- reaction Ru(chd)(CO)3* + O* → Ru(CO)3* + cyclo[CH(O)CH2CH2CHCHCH]* on Ru(0001) precovered with 5.0 O per nm², 1.59 nm² cell, chd: 1,3-cyclohexadiene: r²SCAN+rVV10//rev-vdW-DF2 (remark: the same calculation in rev-vdW-DF2 missed its lab check on clean surfaces' barriers; the layer rearranges into a higher form than its reference, and a lower one may exist; only an estimate, as no saddle converged; the clean surface's cell may differ in width; the clean surface's value is doubtful) change in transition-state energy from the clean surface, with both energies relative to the gas 1.45 eV
- hydroxylated m-HfO2(-111) surface (OH coverage: 2.3 nm⁻² terminal, 2.3 nm⁻² bridging), band of the bend of OH bonded to two Hf (the 2nd highest in wavenumber of 5 such; one mode per cell) at the reacting site after the step O-H* + HfCl4 → O-HfCl3* + HCl, cell covering 1.3 square nanometres: rev-vdW-DF2 (remark: such values missed their lab check in r2SCAN+rVV10; the product may have lower forms) band position (harmonic approximation) 936 cm-1
- adlayer of MoCp on Mo/Si-terminated tetragonal MoSi2(110), 1.25 nm² of surface per periodic cell: r²SCAN+rVV10//rev-vdW-DF2 (remark: not checked against measurements) average formation energy per adsorbed species at 0.8 per square nanometre, referred to solid molybdenum and the gases CH4 and H2 5.65 eV, average formation energy per adsorbed species at 2.4 per square nanometre, referred to solid molybdenum and the gases CH4 and H2 5.31 eV, average formation energy per adsorbed species at 4.8 per square nanometre, referred to solid molybdenum and the gases CH4 and H2 6.37 eV, average formation energy per adsorbed species at 5.6 per square nanometre, referred to solid molybdenum and the gases CH4 and H2 6.79 eV
- melt-quenched amorphous InGaZnO4 (quench rate 3 K/ps), Ga atom (bonded to 5 O; 3.94 Å from the defect) at an O vacancy (charge 0; the missing O was bonded to 1 In, 1 Ga and 2 Zn; nearest metals Ga at 1.6 Å, Zn at 1.9 Å, Zn at 2.5 Å, In at 2.5 Å and Ga at 3.5 Å): r²SCAN (remark: not checked against measurements; a learned potential made the glass; with the core hole its sign may differ) Ga 1s binding energy shift in the initial-state approximation, relative to the Ga mean in the pristine film -0.50 eV, initial-state contribution to the Ga 1s binding energy shift, referenced to the same atom with no defect present 0.10 eV
- amorphous In-Ga oxide (In:Ga = 2:1), Ga atom (bonded to 4 O at 1.81 to 1.92 Å), defect-free, quenched sample 1: r²SCAN (remark: such values missed their lab check; a learned potential made the glass) ⁷¹Ga NMR quadrupolar coupling parameter C_Q -24.0 MHz, electric field gradient asymmetry parameter 0.78
- gas-phase dissociation TiCl3(OPh)⁺ → TiCl2(OPh)⁺ + Cl: ωB97M-V//ωB97X-D3(BJ) (remark: not checked against measurements; a ground state's spin is unsure) dissociation energy at 0 K 3.50 eV
- Mn_Mo in free-standing monolayer 2H-MoTe2: r²SCAN+rVV10 (remark: a lower bound, as the guest's own compounds aren't counted; not checked against measurements) zero-charge defect formation energy, molybdenum-rich growth conditions, α phase of manganese as reference 0.88 eV, zero-charge defect formation energy, tellurium-rich growth conditions, α phase of manganese as reference 0.22 eV
- gas-phase reaction WO2I → WOI + O: r²SCAN+rVV10//PBE0-D3(BJ) (remark: not checked against measurements) ΔrH(298 K) 702.7 kJ mol⁻¹
- Si, Sb_{Si}–C_{i}, charge 0, spin 1/2, about Cs symmetry, nucleus: Si with 4 Si at 2.33 to 2.36 Å, 3.71 Å from the atom with the most spin, mean of 2 alike: r²SCAN on HSE06 geometries (remark: the isotropic part lacks core polarization) Si-29 contact hyperfine constant -22.8 MHz, anisotropic part b of the silicon-29 hyperfine interaction (where A∥ = a + 2b) -3.09 MHz
- CH2NH(ads) → CH2N(ads) + H(ads) on the Mo(111) surface: r²SCAN+rVV10//rev-vdW-DF2 (remark: not checked against measurements) reaction energy relative to isolated adsorbed species, without coadsorbate interactions -0.35 eV
- amorphous Al2O3 with 7.2 OH per nm², reaction O-[C4H12NSi]* + HfCl4 → O-HfCl3* + [C4H12NSi]Cl at a full inhibitor layer of bis(dimethylamino)dimethylsilane (bound by SiMe2(NMe2)2 + H* → SiC4H12N* + C2H7N; 1.8 per nm²), 1.11 nm² cell, gas at 10 Pa: transition-state theory on r²SCAN+rVV10 (remark: not checked against measurements; an unconfirmed saddle; one patch of a glass that a learned potential made; the slab has a lower form; with estimated vibrations) log₁₀ of the Arrhenius prefactor for the surface reaction starting from the adsorbed state, in s⁻¹, at 250 °C 13.1, log10 of the rate constant from the adsorbed state in s⁻¹ at 250 °C -7.4
- amorphous In-Ga oxide (In:Ga = 1:2), Ga atom (bonded to 5 O; 3.61 Å from the defect) at an O vacancy (charge 0; the missing O was bonded to 1 In and 3 Ga; nearest metals In at 1.8 Å, Ga at 1.9 Å, Ga at 2.3 Å, Ga at 2.3 Å and Ga at 3.2 Å): r²SCAN (remark: such values missed their lab check; a learned potential made the glass) ⁷¹Ga NMR quadrupolar coupling parameter C_Q -18.8 MHz, electric field gradient asymmetry parameter 0.19
- bare Cu(111) surface, reaction Hf(NEtMe)4 → Hf(NEtMe)3* + NEtMe* (Hf(NEtMe)4 = tetrakis(ethylmethylamido)hafnium) at a full inhibitor layer of butylphosphonic acid (bound by BuPO3H2 → PC4H10O3* + ½ H2; 5.4 per nm²), cell footprint 1.48 nm²: r²SCAN+rVV10 (remark: not checked against measurements; a surface atom is drawn up, over an unknown barrier; from a constrained structure, not a true saddle; its electronic state is in doubt) apparent activation energy relative to the separated reactants 3.41 eV, activation energy Ea referenced to the adsorbed state 4.00 eV, shift of the transition-state energy by the inhibitor, inhibited less uninhibited surface, each at its best site 4.93 eV
- a-InGaZnO (In:Ga:Zn = 1:3:6), O atom (bonded to 1 In and 4 Zn; to 4 Zn without the defect; 2.93 Å from the defect) at an O vacancy (charge +2; the missing O was bonded to 2 Ga and 1 Zn; nearest metals Ga at 1.8 Å, Zn at 2.0 Å, Ga at 2.7 Å, Zn at 3.0 Å and Zn at 3.5 Å): r²SCAN (remark: such values missed their lab check; a learned potential made the glass; includes a lasting rearrangement of the glass) oxygen-17 quadrupolar coupling C_Q 2.34 MHz, electric field gradient asymmetry parameter 0.76
- pristine Rh(111), surface Rh atom (bonded to 9 Rh, and to Mo of the adsorbate; 0.1 Å below the adsorbate-free surface's top heavy atom) beside the adsorbed product of the step MoCl5 → MoCl4* + Cl*, adsorbed at an areal density of 1.01/nm²: r²SCAN ΔSCF on r²SCAN+rVV10 geometries (remark: its lab check passed, but had no case like this; the product may have lower forms) EB(Rh 3d5/2) (EF = 0, calibrated to one experimental line) 307.30 eV, Rh 3d5/2 binding energy shift relative to the substrate peak 0.08 eV, Rh 3d5/2 XPS shift due to initial-state effects, measured from the substrate's own peak -0.13 eV, Rh 3d5/2 final-state shift vs. the substrate line 0.21 eV
- OH-terminated α-cristobalite SiO2(101) bearing 4.9 single Si–OH groups per square nanometer, N atom (in C3H10NOSi; bonded to 2 C and Si; accepting an H bond from O) of the adsorbed product of the step O-SiMe2(NMe2)* + H2O → O-SiMe(NMe2)(OH)* + CH4 (earlier: SiMe2(NMe2)2 binds at O-H and loses NMe2 as HNMe2), adsorbed at an areal density of 0.61/nm²: r²SCAN ΔSCF on r²SCAN+rVV10 geometries (remark: not checked against measurements; the product may have lower forms) N 1s core-electron binding energy shift (ΔCEBE) from N with 2 C and one Si as bonded neighbors in an isolated Me2Si(NMe2)2 molecule 0.60 eV, initial-state contribution to the N 1s core-level shift relative to N bonded to 2 C and Si in gas-phase SiMe2(NMe2)2 1.20 eV, N 1s final-state shift referenced to N bonded to 2 C and Si in the free Me2Si(NMe2)2 molecule -0.60 eV